Calculated properties

Calculations on near-interfacial oxygen vacancy in the GeO2/Ge(001) system (2-coordinated site (all Ge) in amorphous GeO2, 2.5 Å away from interface 2) with DFT-r2SCAN (remark: one site in one model; shallow levels aren't counted) yield a stable charge across the gap of Ge of 0.00 e.